Calculated properties

Within r2SCAN, Nb4Ni14PbSb2 in I4/mmm, No. 139 is found to have a volume of 14.4 Å3/atom. Within PBEsol, AgB3BaO6 in C222_1, No. 20 is found to have a volume of 12.8 Å3/atom.